First-principles data

With DFT (PBEsol), we obtain for AuAgSn8 (C222) (+0.75% biaxial strain in the (001) plane) an average in-plane stress (tensile positive) of 0.569 GPa.
With DFT (PBE), we obtain for Cd$_4$SbB$_3$O$_{10}$ (Cm) (-3% biaxial strain in the (010) plane) an average in-plane stress (tensile positive) of -5.078 GPa.
With DFT (PBEsol), we obtain for the tungsten molybdenum oxide W$_3$MoO$_{12}$ (Pmm2) (-3% biaxial strain in the (001) plane) an average in-plane stress (tensile positive) of -12.37 GPa.
With DFT-LDA, we obtain for In$_2$SbAs (P$\bar{4}$m2) (+3% biaxial strain in the (001) plane) an average in-plane stress (tensile positive) of 1.831 GPa.
Calculations on Si$_2$GeO$_6$ (C222) (+2.4% biaxial strain in the (100) plane, other dimensions held) with DFT (PBEsol) yield an average in-plane stress (tensile positive) of 5.740 GPa.
With DFT (PBEsol), we obtain for the scandium cadmium indium oxide ScCdInO$_4$ (R3m) (-3% biaxial strain in the (11-20) plane) an average in-plane stress (tensile positive) of -4.681 GPa.
Calculations on HfSi$_2$O$_6$ (C222) (-1.6% biaxial strain in the (100) plane) with DFT (PBE) yield an average in-plane stress (tensile positive) of -2.246 GPa.
With r2SCAN meta-GGA, we obtain for the magnesium zinc aluminum oxide MgZnAl$_4$O$_8$ (Cm) (+1.5% biaxial strain in the (001) plane, other dimensions held) an average in-plane stress (tensile positive) of 6.466 GPa.